{"formula": "TaNbW2Mo2", "sg": "Amm2", "case": "1 + 1 superlattice", "xc": "LDA", "avg. distance from Nb to its 8 NNs [Å]": 2.753}